DFT results

* the gas-phase dissociative electron attachment e⁻ + BH(tBu)2 → BH(tBu) + tBu⁻: r²SCAN-D4//ωB97X-D3(BJ) (remark: not checked against measurements) thermodynamic energy threshold E_thr at 0 K 3.78 eV
* ordered Mg0.5Zn0.5Se [P-4m2, tetragonal], Re substituting for Mg (Re_Mg), chemically ordered alloy, elemental reservoirs (Δμi = 0 for all species): r²SCAN+rVV10 with HSE06 band edges (remark: not checked against measurements) energy of defect formation with the Fermi level at the gap centre 5.70 eV, q minimizing the formation energy E_f(q) at EF = Eg/2 above the VBM 1 e
* amorphous indium zinc oxide with an atomic In:Zn ratio of 5:1, O atom (bonded to 4 In; 3.10 Å from the defect) at an O vacancy holding one H (charge +1; as H on metal; the missing O was bonded to 3 In; nearest metals In at 2.0 Å, In at 2.0 Å, In at 2.2 Å, Zn at 3.3 Å and In at 3.6 Å): HSE06 on r²SCAN geometries (remark: such values missed their lab check; a learned potential made the glass) ¹⁷O quadrupole coupling constant (C_Q) -2.08 MHz
* a free-standing (001) film of 6 cation layers cut from antipolar orthorhombic (Pbca) Hf0.5Zr0.5O2, indexed on a 10.0 × 5.2 × 5.1 Å cell, Hf and Zr in alternate planes, bare, doped with 2 Gd for Hf and 1 O vacancy per 53 Å² cell, dopants in the middle layers: LDA on r²SCAN+rVV10 geometries (remark: not checked against measurements; the doped film is only metastable; includes a rearrangement of a face) dopant formation energy with bixbyite Gd2O3 as source and monoclinic HfO2 as sink 0.268 eV per Gd, absolute change on doping in the vacuum-level difference between the two faces 0.46 eV